vdW-DF-cx predicts that Pt2PdZn4 [I4/mmm] has a density of states N(E) averaged over approximately EF ± 0.4 eV of 0.280 states/eV per atom.
HSE12s gives neutral H in an interstitial position in RbCoO6I [P312] (supercell of 27 atoms) a cell spin magnetic moment of 2 Bohr magnetons and a highest spin moment of any atom of 1.228 Bohr magnetons.
DFT (r2SCAN) predicts that a neutral native Hf interstitial in Hf3Ge [P1] (supercell of 32 atoms) (remark: doubtful: the result may have an error that comes from the set-up or the analysis) has a largest atomic shift in the host crystal of 2.487 Å.
DFT (PBEsol) predicts that Zr2SiGeO8 [I-4m2] has an elastic stiffness c33 of 447.0 GPa, an elastic stiffness c44 of 91.33 GPa, a Poisson's ratio (Voigt–Reuss–Hill average) of 0.310, a polycrystalline longitudinal sound velocity of 8.174 km s⁻¹, a polycrystalline transverse sound velocity of 4.285 km s⁻¹ and a θD from the mean sound velocity of 635.2 K.
DFT (r2SCAN) gives a neutral Zn vacancy defect (site 2 of 5) in CdZn5O6 [Cm] (pure-element reservoirs, 24-atom supercell) an E_f of 5.8 eV.
TASK predicts that a (010) thin film of Ga3PAs2 (thickness ≈ 10 Å, indexed as {10-10} in the underlying hexagonal cell, Bi substituted for the outermost As) has a workfunction of 3.1 eV.
rigid-ion Morse (force field) gives Mg2GeSi2O8 [C2/m] a polycrystalline shear modulus in the Voigt-Reuss-Hill approximation of 82.91 GPa, a VRH-averaged elastic modulus E of 207.1 GPa, a Poisson's ratio (Voigt–Reuss–Hill average) of 0.249, a polycrystalline longitudinal sound velocity of 8.154 km s⁻¹, a polycrystalline transverse sound velocity of 4.714 km s⁻¹ and a θD from the mean sound velocity of 712.5 K.
SevenNet-0 (machine-learned potential) predicts that Gd3Ag3SiGe2 [P-6] has a volume of 21 Å³/atom.
v2-sregTM predicts that BaPdSiGe2(100) surface [I4mm] (thickness t = 9.0 Å) has a theoretical E_gap of 0.0 eV.
WC gives a (11-20) thin film of Sc2SnN (film thickness ~10 Å, plane indexed on the ordered lattice, Lu replacing the outermost Sc atoms) a theoretical E_gap of 0.0 eV.
DD-r2SCANH gives Cd substituting for B in CsBC4N4 [C2/c] (1 of 4 replaced) a theoretical largest energy gap near the Fermi level of 6.311 eV, a theoretical energy of the lowest unoccupied state relative to the highest occupied state of 3.511 eV, a cell spin magnetic moment of 1 Bohr magnetons and a highest spin moment of any atom of 0.158 Bohr magnetons.
CAM-B3LYP predicts that Ni substituting for Cu in Cu2CdSnSe3Te [Cm] (dopant: Ni, 12.5%) has a theoretical largest energy gap near the Fermi level of 2.899 eV, a theoretical energy of the lowest unoccupied state relative to the highest occupied state of 2.899 eV, a cell spin magnetic moment of 1 Bohr magnetons and a highest spin moment of any atom of 0.928 Bohr magnetons.
DFT (PBEsol) gives SnAs(10-10) surface [P6_3/mmc] (thickness t = 3.4 Å) a density of states N(E) averaged over approximately EF ± 0.2 eV of 0.539 states/eV per atom.
PBEsol+D3(BJ) predicts that BaLaSiGe [Cmc2_1] has a theoretical E_gap of 0.0 eV.
PET-OMAD-S (machine-learned potential) predicts that Hf2CSe [R3m] has a polycrystalline shear modulus in the Voigt-Reuss-Hill approximation of 108.4 GPa, a VRH-averaged elastic modulus E of 264.9 GPa, an elastic stiffness c11 of 277.2 GPa, an elastic stiffness c12 of 78.83 GPa, an elastic stiffness c13 of 101.0 GPa and an elastic stiffness c33 of 321.4 GPa.
hybrid DFT (HSE06) predicts that Sn6SiO8 [F-43m] has a unit-cell edge length a of 10.38 Å.
HISS gives CaYPt4Sn2 [P-6m2] a density of states N(E) averaged over approximately EF ± 0.2 eV of 0.387 states/eV per atom.
rVV10 gives a freestanding sheet of MnGeCl4 [C2/m] (1 layer thick) a cleaving energy of 0.2 J/m^2.
DFT (PBEsol) predicts that a neutral Al vacancy defect (next to 4 Co and 4 Ir) in IrCo4Al5 [Cmmm] (pure-element reservoirs, 40-atom supercell) has an E_f of 2.7 eV.
hybrid DFT (HSE06) predicts that Cs4RuO4(100) surface [I4/m] (thickness t = 17.0 Å) (remark: not the ground state) has an electron affinity (EA) of 0.9 eV.
hybrid DFT (HSE06) predicts that RbCuO2 [C2/c] has a theoretical direct gap Eg,dir of 3.298 eV.
DFT (r2SCAN) gives Nb5In(101) surface [P4/mmm] (thickness t = 9.6 Å) a density of states N(E) averaged over approximately EF ± 0.2 eV of 0.754 states/eV per atom.
HSE06+D3(BJ) predicts that a neutral Te vacancy defect (site 2 of 2) in TiTe2 [P6_3mc] (supercell of 24 atoms) has a density of states N(E) averaged over approximately EF ± 0.4 eV of 0.290 states/eV per atom.
HISS predicts that Au substituting for Ir in Zr5Ir3 [P6_3/mcm] (dopant: Au, 16.7%) has a density of states N(E) averaged over approximately EF ± 0.4 eV of 0.628 states/eV per atom.